Calculated properties

Ni6GeO8 (P6_3mc) by PBE+U => maximum spin magnetic moment on a single atom 1.730 μB
RuPt3Ni4Si8 (Pm) by PBE => atomic volume 13.8 Å³ per atom
Co3Ni2Ge2Si3 (Cmmm) by LDA => total magnetic moment per atom 0.06 μ_B/atom
TaWSe4 (P-6m2) by PBE+D3(BJ) => a 3.353 angstrom, c lattice constant 12.69 angstrom, ρ 9.145 g/cm³, mean distance to the closest neighbouring atom 2.565 angstrom, shortest Se–neighbor distance in the first coordination shell 2.549 angstrom, distance from Se to its farthest first-shell neighbor 2.581 angstrom; vs lab value: W0.50Ta0.50Se2 (alloy, CdCl2 type, R-3m): density = 8.999 g/cm³ (powder, X-ray density)